Computed values

With PBEsol ΔSCF on r2SCAN+rVV10 geometries, we obtain for a C atom (in C2H5; bonded to 2 H and C, and to Si of the surface) of reacted AlEt3 (split into C4H10Al (on O) and C2H5 (on Si)) on a-SiO₂ functionalized with OH at 4.1 groups/nm² (coverage 0.69 per nm²) (remark: not checked against measurements; one small patch, and a learned potential made the glass; the surface is metastable, as it has a lower form; other products may be lower) a XPS chemical shift of C 1s with respect to C bound to 2 H, C and Al in gaseous triethylaluminium of 0.51 eV.